MgAsSe3 (space group R-3)
functional: PBEsol+D3
ΔEf: -0.51 eV per atom

YRh4CuGa2 (space group P4/mmm), Sn substituting for Ga (14-fold site), 1 in 8
functional: MACE-MPA-0 (machine-learned potential)
substitution energy E_sub: 0.00 eV

Sn₂Ge₄SeTe₅ (space group P3m1, no. 156), Sb_{Sn} defect (3-fold site), 1 in 6
functional: DFT-HSE06
calculated width of the largest electronic gap close to EF: 0.215 eV
calculated HOMO-LUMO gap: 0.000 eV

ScSe2, sheet
functional: DFT-r2SCAN
valence band maximum below the vacuum level: 6.37 eV

ZnLaSi (space group Cmcm, no. 63)
functional: MGGAC
density of states within about 0.4 eV of the Fermi energy: 0.563 states/eV per atom

ZrTi4 (space group I4/m), (100) surface, 13.1 Å film
functional: DFT-PBEsol
specific surface energy: 1.87 J/m²

RuTaHf₂ (space group P4/mmm, no. 123)
functional: r2SCAN+SOC
mean atomic volume: 18.4 A^3/atom

Fe₃Al (triiron aluminide) (space group I4/mmm, no. 139)
functional: SevenNet-0 (machine-learned potential)
mean atomic volume: 11.8 A^3/atom

Zn₄P₆N₁₂O (space group I4̄3m, no. 217), Sb_{Zn} defect, 1 in 8
functional: DFT-PBEsol
total magnetic moment per cell: 1 μB
maximum local spin moment: 0.207 μB

CsCl-type CuPd, Sn_{Cu} defect, 1 in 16
functional: r2SCAN+SOC
density of states within about 0.4 eV of the Fermi energy: 0.520 states/eV per atom

AcNa₂KI₆ (space group R3, no. 146), Iᵢ× defect, 30-atom cell
functional: SCAN
total magnetic moment per cell: 1 μB
maximum local spin moment: 0.321 μB

TiAlNb2C4 (space group C2/m), (010) surface, 7.7 Å film
functional: DFT-HSE06
work function: 4.27 eV

Ni₂SrF₆ (space group P3̄1m, no. 162), (112̄0) facet, 7.8 Å film
functional: DFT-HSE06
valence band maximum below the vacuum level: 8.30 eV

Ga₂NiRh₃ (space group P4/mmm, no. 123)
functional: DFT-PBEsol
transverse acoustic velocity vT in polycrystalline form: 2.691 km s⁻¹
Debye temperature (elastic): 382.8 K

Pt4Ni4Ga (space group I4/mmm), (110) surface, 11.1 Å film
functional: DFT-PBEsol
calculated energy band gap: 0.00 eV

Ir₃Sc₃BGe₂ (space group P31m, no. 157), Bᵢ× defect, 27-atom cell
functional: r2SCAN-L
density of states within about 0.4 eV of the Fermi energy: 0.301 states/eV per atom